[PET-OMat-S (machine-learned potential)] Mg2CoZn2Ag [C2/m]: B0 = 78 GPa
[PBEsol] MgHf2Ir3 [P4/mmm]: N(E) within ~0.2 eV of EF = 0.472 states/eV per atom, intraband plasma frequency ωp (isotropic average) = 4.917 eV, ωp (basal plane) = 3.641 eV, free-carrier plasma energy in the c direction = 6.784 eV, orientationally averaged ρλ figure of merit = 12.07 10⁻¹⁶ Ω m², ρ0λ within the basal plane = 20.25 10⁻¹⁶ Ω m²
[HSE06] Ba4SbCl5 [Immm] (remark: doubtful: it includes the strain energy of another functional's geometry): ΔHf = -2.37 eV atom⁻¹
[r²SCAN] RhSn2 [Fm-3m]: electron-phonon coupling constant λ = 0.469, electron mean free path (EMFP) at 300 K = 9.340 nm
[WC] CsLiCdSe2 [I-4m2]: calculated energy band gap = 1.56 eV
[r²SCAN] CsIK2O [P4/mmm, No. 123]: ΔHf = -1.42 eV atom⁻¹
[PBEsol] CdTe2Zn [Cm, No. 8]: ΔHf = -0.38 eV atom⁻¹
[TASK] Ga3In3N8Sc2 [P3m1, No. 156]: hole conductivity effective mass (directional harmonic mean) = 0.551 mₑ
[PBEsol] Be5Ti [P6/mmm, No. 191]: B0 = 130 GPa
[PET-OMat-S+D3(BJ) (machine-learned potential)] AsCa4OSb [I4mm, No. 107]: frequency of the lowest Γ-point optical mode (negative values denote imaginary frequencies) = 89.65 cm^-1, Tr(κL)/3 at 300 K = 3.401 W m-1 K-1, lattice thermal conductivity perpendicular to the c axis at 300 K = 3.936 W m-1 K-1, lattice thermal conductivity κL along c at 300 K = 2.331 W m-1 K-1, lattice thermal conductivity (κxx + κyy + κzz)/3 at 300 K with one isotope per element = 3.431 W m-1 K-1
[r2SCAN-L] NiPtSb2 [P-3m1, No. 164]: average volume per atom = 19.3 Å³/atom
[PBEsol] AgZnPO4 [I-4], +1.6% biaxial strain in the (001) plane: frequency of the lowest Γ-point optical mode (negative values denote imaginary frequencies) = 66.92 cm^-1, mean electronic dielectric constant ε∞ = 3.164, static refractive index n(0) averaged over directions = 1.779, optical anisotropy Δn (ne − no) = -0.023